Calculated properties

We ran scalar-relativistic PBE0 on an isolated pair of neutral Nb and Sn atoms (lowest electronic state found, classical scattering by the repulsive part of the potential, by centre-of-mass energy) (remark: not checked against measurements) and found that its elastic momentum-transfer cross section Qm at 100 eV is 5.34 Å², its elastic momentum-transfer cross section Qm at 300 eV is 3.34 Å², its elastic momentum-transfer cross section Qm at 1000 eV is 1.86 Å² and its elastic momentum-transfer cross section Qm at 3000 eV is 1.01 Å².
We ran transition-state theory on CCSD(T)//PBE0-D3(BJ) on the gas-phase reaction ZrCp2Cl2 + HF → ZrCp2FCl + HCl (remark: not checked against measurements; the barrier from the reactants' complex may be much higher) and found that its common logarithm of the pseudo-unimolecular rate constant in s⁻¹ at 200 °C with the co-reactant at 100 Pa is -0.1, its common logarithm of the pseudo-unimolecular rate constant in s⁻¹ at 300 °C with the co-reactant at 100 Pa is 0.3 and its common logarithm of the pseudo-unimolecular rate constant in s⁻¹ at 400 °C with the co-reactant at 100 Pa is 0.5.
We ran r2SCAN meta-GGA on an O interstitial (Oᵢ) in cubic diamond (C) (most stable geometry for each charge state) and found that its minimum principal component of the elastic dipole tensor for q = 0 (positive = expansive) is 7.2 eV, its P2 (q = 0), elastic dipole tensor eigenvalue with P1 ≤ P2 ≤ P3 (positive for expansion) is 10.4 eV and its maximum eigenvalue of the elastic dipole tensor Pij for q = 0 (positive = expansive) is 67.1 eV.
When a Si dangling bond (backed by three Si) near the interface of HfO2 on Si(001) (0.6 Å into the Si from interface 1, the upper (001) face of Si against HfO2, total charge 0, reaction: Si• + H2 → Si-H + H) is calculated with LC-ωPBE (remark: one path at one site in one model; the released atom ends up bonded, not free; the same calculation in HSE06 missed its lab check), the formation energy of the initial state from the neutral dangling bond and gas-phase H₂ is 0.35 eV, the energy at the top of the minimum-energy path relative to the unreacted neutral dangling bond and isolated H₂ is 1.42 eV, the relative energy of the final state (zero: separated neutral dangling bond and H₂ gas molecule) is 0.70 eV and the reaction energy from isolated reactants to isolated products is 1.10 eV.
We ran LDA on r2SCAN+rVV10 geometries on a metal–insulator–metal stack (P42/nmc ZrO₂ (100) film, CoSi₂ (001) electrodes with Si termination, short-circuited) (8 cation planes thick, clamped to the polar phase's lattice, pseudocubic indices, fourfold axis in the plane along the polar phase's long axis, fluorite-type CoSi2 strained to fit the film, abrupt single-domain model) (remark: not checked against measurements; the film's middle turned polar) and found that its total energy of the capacitor minus that of its polar-film counterpart is 4 meV per formula unit.
We ran ωB97M-V//ωB97X-D3(BJ) on the gas-phase reaction Al(CH3CH(CH3)O)(CH3)2 + Si(O)(OSiH3)3 → Al(CH3CH(CH3)O)(CH2)(CH3) + Si(OH)(OSiH3)3 (second reactant: a molecular model of a non-bridging oxygen, which is an Si-O radical; surface modeled: silica) (remark: not checked against measurements; the pair has a much lower bound form, so the molecule may stay on the site instead) and found that its reaction enthalpy ΔHr (298 K) is -93.1 kJ mol⁻¹, its free enthalpy of reaction ΔrG at 100 °C and 1 bar is -89.0 kJ mol⁻¹, its free enthalpy of reaction ΔrG at 200 °C and 1 bar is -88.8 kJ mol⁻¹, its free enthalpy of reaction ΔrG at 300 °C and 1 bar is -88.9 kJ mol⁻¹ and its free enthalpy of reaction ΔrG at 400 °C and 1 bar is -89.2 kJ mol⁻¹.
When S on N's site next to interstitial N in wurtzite AlN (P63mc) (charge 0, atom: S with 1 N at 1.67 Å and 4 Al at 2.13 to 2.65 Å, part of the defect) is calculated with HSE06 ΔSCF on r2SCAN geometries (remark: such values missed their lab check, which had only other elements), the S 2p BE shift referenced to the sulfur-on-nitrogen defect with charge +1 is -0.56 eV.
We ran r2SCAN-D4//ωB97X-D3(BJ) (ωB97X-V for some structures) on the gas-phase oxidative addition MoCp(CO)(NO) + SiH2Cl2 → Mo(SiH2Cl)CpCl(CO)(NO) (remark: the same calculation in ωB97M-V missed its lab check on activation energies) and found that its enthalpy barrier at 298 K with respect to the free reactants on the singlet potential energy surface is -66.3 kJ mol⁻¹.
We ran transition-state theory on ωB97M-V//r2SCAN+rVV10 on the reaction O-Si(OEt)3* + H2O → O-Si(OH)(OEt)2* + EtOH (co-reactant's ligand exchange; following O-H* + Si(OEt)4 → O-Si(OEt)3* + EtOH; the grafted Si is bonded to one O of the surface) on amorphous SiO₂ surface with an OH density of 4.1 nm⁻² (slab model with a 1.45 nm² lateral cell) (remark: r2SCAN+rVV10 missed its lab check on barriers; a higher saddle may lie on the way; a lower path may exist; one patch of a glass that a learned potential made) and found that its base-10 logarithm of the per-site rate (s⁻¹, per free site) of barrier crossing from the gas at 1 Torr and 100 °C is -8.7, its base-10 logarithm of the per-site rate (s⁻¹, per free site) of barrier crossing from the gas at 1 Torr and 200 °C is -6.7, its base-10 logarithm of the per-site rate (s⁻¹, per free site) of barrier crossing from the gas at 1 Torr and 300 °C is -5.3, its base-10 logarithm of the per-site rate (s⁻¹, per free site) of barrier crossing from the gas at 1 Torr and 400 °C is -4.4, its log10 k (s⁻¹) for barrier crossing from the adsorbed state, 100 °C is -4.0 and its log10 k (s⁻¹) for barrier crossing from the adsorbed state, 200 °C is -0.8.
We ran harmonic transition-state theory on rev-vdW-DF2 on CH₃C(C)CH* dissociation into CH₃CC* and CH* on the Al/Ni-terminated NiAl(110) surface (remark: this method missed its lab check on barriers) and found that its decadic logarithm of the forward rate coefficient in s⁻¹ at 200 °C is 1.6, its decadic logarithm of the forward rate coefficient in s⁻¹ at 300 °C is 3.6, its decadic logarithm of the forward rate coefficient in s⁻¹ at 400 °C is 5.1 and its common logarithm of the rate constant of the back reaction in s⁻¹ per site, at 300 °C and unit coverages is 3.9.
When Si₂H₆(ads) on NiSi(111) (Ni/Si-terminated, precovered with Cp at 1.9 × 10¹⁴ cm⁻²) (slab area 1.54 × 10⁻¹⁴ cm² per cell) is calculated with RPBE//rev-vdW-DF2 (remark: the same calculation in rev-vdW-DF2 missed its lab check on clean surfaces; an adsorbed state may be short-lived; the clean surface's cell may differ in width; it binds differently on the clean surface), the weakening of adsorption relative to the clean surface (positive if weaker) is -0.13 eV.
When wurtzite Ga0.75Sc0.25N with Al on 16.7% of the cation sites (stress-free, one quasi-random Ga28Sc12Al8N48 cell, uniform polarization reversal through the layered hexagonal structure) is calculated with DFT (PBEsol) (remark: not checked against measurements), the energy barrier for polarization reversal is 213.1 meV per formula unit and the energy of the switched state referenced to the as-built state, dopants staying on the same sites is 0.8 meV per formula unit.